Calculated properties

Task: estimate the rVV10 result for ReMoS3Te in P3m1.
Answer: C33 57.93 GPa, C44 11.90 GPa and isotropic Poisson ratio (VRH) 0.262

Task: estimate the PBEsol result for SrMgScPt2 in I-4m2.
Answer: C33 144.1 GPa, C44 27.12 GPa, isotropic Poisson ratio (VRH) 0.341, longitudinal sound speed in the polycrystalline material 3.836 km s⁻¹, polycrystalline transverse sound velocity 1.884 km s⁻¹ and Debye temperature derived from elastic moduli 225.3 K